* clean Mo(110) surface, surface Mo atom (bonded to H and 10 Mo, and to 2 C of the adsorbate; 0.1 Å above the adsorbate-free surface's top heavy atom) beside the adsorbed product of the step ZnEt2 → ZnEt* + Et*, areal coverage of 0.89 per square nanometer: PBEsol ΔSCF on r²SCAN+rVV10 geometries (remark: its lab check passed, but had no case like this; the product may have lower forms) E_B(Mo 3d5/2) (E_F = 0, calibrated to one experimental line) 227.85 eV, Mo 3d5/2 BE shift from the substrate signal -0.04 eV